Compound  Space group  Functional  Remark  Result
La2GeTaN5  Cmc21  r²SCAN  -  computed least direct gap 1.20 eV; computed band gap with spin-orbit coupling 0.91 eV
CoFe(PO4)2  P21/m, monoclinic  HSE  -  computed least direct gap 2.83 eV
MnPaReO6 (manganese protactinium rhenium oxide)  P-31c, trigonal  HSE  -  computed least direct gap 1.57 eV
CaTmInCl6 (calcium thulium indium chloride)  P-31c, trigonal  HSE  4f levels left out  computed least direct gap 4.71 eV
C8H10CoN4O6S2  P-1, triclinic  r2SCAN+rVV10  -  computed least direct gap 1.79 eV
Ta3O6N  Cm, monoclinic  HSE  -  computed least direct gap 3.73 eV; computed band gap with spin-orbit coupling 3.34 eV; computed least direct gap with spin-orbit coupling 3.71 eV
aluminium thiophosphate  I-4, tetragonal  HSE  -  computed least direct gap 3.77 eV; computed band gap with spin-orbit coupling 3.49 eV
Rb2Cd2(SO4)3  P213  HSE  -  computed least direct gap 6.03 eV; computed band gap with spin-orbit coupling 5.99 eV
Li2PbThBr8 (lithium lead thorium bromide)  P-1, triclinic  HSE  -  computed least direct gap 4.49 eV; computed band gap with spin-orbit coupling 3.80 eV; computed least direct gap with spin-orbit coupling 3.82 eV
Rb2(PF6)F2  C2/m, monoclinic  HSE  -  computed least direct gap 4.37 eV
AcNbON2  P4mm, tetragonal  HSE  -  computed least direct gap 1.39 eV; computed band gap with spin-orbit coupling 0.69 eV; computed least direct gap with spin-orbit coupling 1.32 eV
PuSn2F8  C2/m  HSE  -  computed least direct gap 2.04 eV
CoRhF6 (cobalt rhodium fluoride)  P-1, triclinic  GW (G0W0@HSE06)  -  computed least direct gap 1.61 eV; quasiparticle weight at valence top 0.62; quasiparticle weight at conduction bottom 0.71
TlAg(CO3)2  R-3, rhombohedral  HSE  -  computed least direct gap 2.35 eV; computed band gap with spin-orbit coupling 2.27 eV; computed least direct gap with spin-orbit coupling 2.31 eV
BiPoBr  P3m1, trigonal  HSE  -  computed least direct gap 1.17 eV; computed band gap with spin-orbit coupling 0.00 eV
ordered AlSeI0.5Br0.5  Cm, monoclinic  HSE  -  computed least direct gap 2.79 eV; computed band gap with spin-orbit coupling 2.67 eV; computed least direct gap with spin-orbit coupling 2.67 eV